First-principles data

BaAgBr<sub>6</sub> (barium silver bromide) (No. 166); PET-MAD-S 1.6 (machine-learned potential); E<sub>form</sub> -1.1 eV atom⁻¹
C<sub>3</sub>H<sub>9</sub>In (No. 86), at 4.5 GPa; LDA; harmonic mean of the directional hole effective masses 1.114 m0
IrSbP (No. 14), -0.8% biaxial strain in the (001) plane; HSE06; first-shell Ir bond distance (max.) 2.821 Å; relative change in the (001) interplanar spacing 0.428 %
intermetallic Ni<sub>2</sub>CoAl<sub>3</sub> (No. 123); SCAN+rVV10; mean atomic volume 11 Å3/atom
ScTaO4 (P21212); PBEsol; energy per atom referenced to the P2/c atomic arrangement 36.10 meV/atom
PbBi<sub>2</sub>O<sub>4</sub> (lead bismuth oxide) (No. 12); r²SCAN; mean atomic volume 18 Å3/atom
ordered PbS<sub>0.6</sub>Se<sub>0.4</sub> (No. 71); GW (G₀W₀@PBE); calculated band gap E<sub>g</sub> 0.6 eV
intermetallic FeGa<sub>4</sub>Al (No. 140); TASK; magnetic moment 0.3 μB per atom
ordered PdTe<sub>0.5</sub>Se<sub>1.5</sub> (No. 7), -1.5% biaxial strain in the (010) plane; vdW-DF2; average DOS within approximately ±0.4 eV of the Fermi level 0.575 states/eV per atom
Ti2RuNiBi2 (I-42d), on the lattice of Ti2RuNiSb2; PBEsol; harmonic mean of the directional hole effective masses 0.735 m0
CClN (Pmmn); r²SCAN+D3(BJ); E<sub>form</sub> 0.3 eV atom⁻¹
Ta2Co2Al (P4/mbm), -1.5% biaxial strain in the (001) plane; MS-B86bl (remark: doubtful); ΔE vs. the undeformed cell 4.821 meV/atom